Calculated properties

## Y8RhPd2 (C2/m)
r2SCAN meta-GGA results
DOS(EF): 0.88 per eV per atom

## Pd6Zn2As (P4_2/mnm)
r2SCAN meta-GGA results
DOS(EF): 0.38 per eV per atom

## ordered SnTe0.2Se0.8 (C2/m)
r²SCAN+rVV10 results
DOS(EF): 0.006 per eV per atom

## Ti7Zn3 (C2/m)
r2SCAN meta-GGA results
DOS(EF): 0.70 per eV per atom

## MoCrIr6 (P4/mmm)
r2SCAN meta-GGA results
DOS(EF): 0.59 per eV per atom

## BaAg2Au3 (Cmcm)
r2SCAN meta-GGA results
DOS(EF): 0.34 per eV per atom

## CaIn (Cmmm)
r2SCAN meta-GGA results
DOS(EF): 0.39 per eV per atom

## NbFe4Ag (F-43m)
r2SCAN meta-GGA results
DOS(EF): 0.99 per eV per atom